When BeSiSb2 (I-42d) (at 600 K) is calculated with r2SCAN+rVV10, the third- to second-order force ratio F3/F2 in percent at classical thermal displacements is 22, the four-phonon percentage of the total scattering rate of heat-carrying phonons is 31 and the percent of lattice heat conduction due to interband phonon tunneling is 1.
We ran DFT (r2SCAN) on Al3Mo (C2/m) (absolute temperature 300 K) and found that its third- to second-order force ratio F3/F2 in percent at classical thermal displacements is 12, its four-phonon percentage of the total scattering rate of heat-carrying phonons is 3 and its percent of lattice heat conduction due to interband phonon tunneling is 4.